Relaxed structures from a DFT study of the etch step *AuCl2 + *Cl → AuCl3(g) (the Au is an adatom, and takes Cl from the terrace) on Au(111) with 3.4 Cl per nm² on its terrace

They can include metastable forms and reference structures, such as a clean host or a free molecule. Learned potentials proposed many of the starting structures, and made any amorphous part.

A slab (Au64Cl3), relaxed in r2SCAN+rVV10 with the first 32 atoms held:
67
Lattice="11.5975 0 0 -5.7987 10.0437 0 0 0 25" pbc="T T F"
Au 0 1.674 6
Au 2.899 1.674 6
Au 5.799 1.674 6
Au 8.698 1.674 6
Au -1.45 4.185 6
Au 1.45 4.185 6
Au 4.349 4.185 6
Au 7.248 4.185 6
Au -2.899 6.696 6
Au 0 6.696 6
Au 2.899 6.696 6
Au 5.799 6.696 6
Au -4.349 9.207 6
Au -1.45 9.207 6
Au 1.45 9.207 6
Au 4.349 9.207 6
Au 1.45 0.837 8.367
Au 4.349 0.837 8.367
Au 7.248 0.837 8.367
Au 10.148 0.837 8.367
Au 0 3.348 8.367
Au 2.899 3.348 8.367
Au 5.799 3.348 8.367
Au 8.698 3.348 8.367
Au -1.45 5.859 8.367
Au 1.45 5.859 8.367
Au 4.349 5.859 8.367
Au 7.248 5.859 8.367
Au -2.899 8.37 8.367
Au 0 8.37 8.367
Au 2.899 8.37 8.367
Au 5.799 8.37 8.367
Au -0.007 0.016 10.727
Au 2.9 0.006 10.721
Au 4.338 2.509 10.723
Au 7.245 2.526 10.718
Au 10.139 2.51 10.735
Au -0.005 5.019 10.727
Au 2.894 5.022 10.709
Au -1.474 7.529 10.715
Au 1.438 7.54 10.691
Au 4.366 7.525 10.715
Au 7.244 7.514 10.718
Au -0.004 10.027 10.695
Au 2.892 10.03 10.695
Au 1.443 2.519 10.758
Au -2.901 5.023 10.759
Au 5.805 5.026 10.753
Au 4.419 4.24 13.03
Au 2.9 1.521 13.087
Au 0.003 1.562 13.087
Au 5.77 1.587 13.079
Au 8.651 1.558 13.072
Au 7.249 3.962 13.117
Au -1.512 4.259 13.082
Au 1.358 4.289 13.055
Au 2.841 6.741 13.079
Au -2.806 6.795 13.102
Au 0.015 6.762 13.118
Au 5.663 6.805 13.114
Au -4.366 9.163 13.078
Au -1.411 9.199 13.142
Au 4.278 9.207 13.121
Au 1.426 9.188 13.156
Cl 2.912 3.376 14.978
Cl 7.208 5.76 14.983
Cl -0.953 2.833 15.117

A slab (Au64Cl3), relaxed in r2SCAN+rVV10 with the first 32 atoms held:
67
Lattice="11.5975 0 0 -5.7987 10.0437 0 0 0 25" pbc="T T F"
Au 0 1.674 6
Au 2.899 1.674 6
Au 5.799 1.674 6
Au 8.698 1.674 6
Au -1.45 4.185 6
Au 1.45 4.185 6
Au 4.349 4.185 6
Au 7.248 4.185 6
Au -2.899 6.696 6
Au 0 6.696 6
Au 2.899 6.696 6
Au 5.799 6.696 6
Au -4.349 9.207 6
Au -1.45 9.207 6
Au 1.45 9.207 6
Au 4.349 9.207 6
Au 1.45 0.837 8.367
Au 4.349 0.837 8.367
Au 7.248 0.837 8.367
Au 10.148 0.837 8.367
Au 0 3.348 8.367
Au 2.899 3.348 8.367
Au 5.799 3.348 8.367
Au 8.698 3.348 8.367
Au -1.45 5.859 8.367
Au 1.45 5.859 8.367
Au 4.349 5.859 8.367
Au 7.248 5.859 8.367
Au -2.899 8.37 8.367
Au 0 8.37 8.367
Au 2.899 8.37 8.367
Au 5.799 8.37 8.367
Au 2.889 0.007 10.737
Au 8.699 0.009 10.735
Au 1.45 2.516 10.744
Au 4.333 2.516 10.719
Au 7.257 2.517 10.719
Au 10.14 2.516 10.741
Au -0.002 5.017 10.744
Au 2.896 5.018 10.709
Au 5.798 5.003 10.728
Au 8.693 5.02 10.707
Au -4.354 7.54 10.712
Au -1.451 7.522 10.695
Au 1.443 7.524 10.697
Au 4.347 7.537 10.707
Au -0.004 10.023 10.691
Au 5.795 10.037 10.743
Au 5.792 1.62 13.018
Au -0.016 1.755 13.027
Au 2.931 1.491 13.086
Au 8.655 1.492 13.089
Au 4.396 4.232 13.082
Au 7.186 4.233 13.088
Au -1.418 4.282 13.094
Au 1.394 4.283 13.1
Au -2.891 6.693 13.086
Au -0.009 6.736 13.144
Au 2.874 6.693 13.085
Au 5.79 6.696 13.105
Au -4.313 9.091 13.118
Au -1.417 9.14 13.123
Au 1.403 9.141 13.126
Au 4.298 9.093 13.108
Cl 2.839 3.179 15.028
Cl 8.706 3.178 15.035
Cl 0.015 0.24 15.079
